Calculated properties

strontium azide in R3̄m, no. 166 / HSE06 hybrid DFT / calculated band gap 5.5 eV
ZrIr3B4 in P63/m / r2SCAN+rVV10 / calculated band gap 0.0 eV